Crystal & System & Theory & Remark & Platinum–hydrogen bond length [Å] & Minimum Pt–Pt bond length [Å] & Longest Pt–Pt bond length [Å] \\
\hline
clean Pt(111) & surface Pt atom (bonded to H and 9 Pt; 0.2 Å above the adsorbate-free surface's top heavy atom) beside reacted HBr (split into Br (on Pt) and H (on Pt)), 0.94 nm⁻² coverage & r²SCAN+rVV10 & other products may be lower & 1.54 & 2.71 & 2.89 \\